First-principles data

compound  symmetry  system  theory  remark  net spin moment [μ_B/atom]
Fe5Pt4Ni  P4/mmm, #123  +1.5% uniaxial strain along [001], other dimensions held  BEEF-vdW  -  1.62
Fe6CSi2  P-62m, #189  spins ferromagnetic  hybrid DFT (HSE06)  -  1.63
TlIrCrO6  P312, #149  -  PBEsol+U  doubtful  0.14
C10H12Br2CuN4O2  P-1, #2  at 4 GPa  rVV10  -  0.03
RuCo4Si5  Cmmm  -  MVS  -  0.30
CsCuF3  P4/mbm, #127  -  DFT (r2SCAN)  -  0.20
Y2Co5As2  P4/mmm, #123  -  DFT (r2SCAN)  -  0.55
CoPt2  I4/mmm  -  LDA (VWN)  -  0.84
NpAl3  Pm-3m  +4.5% uniaxial strain along [110]  DFT (PBEsol)  not the ground state  0.97
CrPd5Te  P4/mmm  -  hybrid DFT (HSE06)  -  0.00
K3NiO2  P4_2/mnm, #136  -  MGGAC  -  0.17
CrBO4  I-4, #82  -  r²SCAN-L  -  0.17
Ti2Co3Al  P4/mmm, #123  -1.5% biaxial strain in the (001) plane  optB88-vdW+SOC  -  0.27
TiV3S5Te3  P3m1  -  r²SCAN+D3(BJ)  -  0.25
MnFe5Ga4  P4/mmm, #123  -  hybrid DFT (HSE06)  -  1.37
Cs2MnF5  P4/mmm, #123  -  DFT (LDA)  not the ground state  0.50
FePd3B4  Pmm2  spins parallel  AM05  -  0.15
VPt3S8  C2/m, #12  -  hybrid DFT (HSE06)  -  0.12
B2 CoSi  -  +1.6% uniaxial strain along [001]  WC  -  0.25
MnCoLiAu6  Cm, #8  -  DFT (PBEsol)  -  0.66
CrRu2Ni9  P4/mmm  -  DFT (r2SCAN)  -  1.15
FeNbF6  Fm-3m, #225  spins alternating (311) planes  vdW-DF2  -  0.00
ZrRuMnAl  F-43m, #216  +0.8% uniaxial strain along [001]  DFT (LDA)  -  0.47
FeCoPd4Ni10  C2/m  -0.5% uniaxial strain along [010]  DFT (r2SCAN)  -  0.83
LaCr2Ga2  I4/mmm, #139  -  DFT (r2SCAN)  -  0.00
Ru3Co2  I4/mmm, #139  +2.4% uniaxial strain along [001]  DFT (r2SCAN)  doubtful: it relaxed to a cell whose proportions differ from the given one's by over 8%  1.02
HfTaV2O6  R3, #146  on the lattice of TiTaV2O6  DFT (PBEsol)  -  0.36
Na2CaMnP2O8  P-3m1  -  PBEsol+SOC  -  0.36
LiMnI4  P2/m, #10  -  DFT (LDA)  -  0.67
BaSrCrSnO6  F-43m, #216  -1.5% biaxial strain in the (001) plane  DFT (r2SCAN)  -  0.20
UPt5Al2  I4/mmm  -  r²SCAN-L  -  0.31
Fe2Pt3Cu2  C2/m, #12  -  DFT (r2SCAN)  -  1.01